According to PET-OMat-S (machine-learned potential), Al1 Co1 Ni1 (#156) has a lowest optical-branch frequency at the BZ center (negative for an imaginary mode) of 78.09 cm⁻¹.

According to PET-OMat-S (machine-learned potential), Sc3FeO6 (Cmc21) (remark: not the ground state) has a lowest optical-branch frequency at the BZ center (negative for an imaginary mode) of 90.99 cm⁻¹.

At the PBEsol level, Au2 Ba4 C1 N1 Rh2 (#139) shows a lowest optical-branch frequency at the BZ center (negative for an imaginary mode) of 18.44 cm⁻¹.

At the PET-OMat-S (machine-learned potential) level, Al5 Ni1 Rh4 (#123) shows a lowest optical-branch frequency at the BZ center (negative for an imaginary mode) of 76.94 cm⁻¹.